Simulation summary

When VO2 (110) in Pbcn, #60 is calculated with r2SCAN, the work function Φ is 5.58 eV. Experimentally, VO2 (P21/c) has a work function of 4.81 eV.
When Ta2ZrB6 (10-12) in P6/mmm, #191 is calculated with r2SCAN, the work function Φ is 4.12 eV.